Calculated properties

With SevenNet-l3i5 (machine-learned potential), we obtain for Hf2TiMnAl3 in P6mm a volume of 17 Å^3/atom.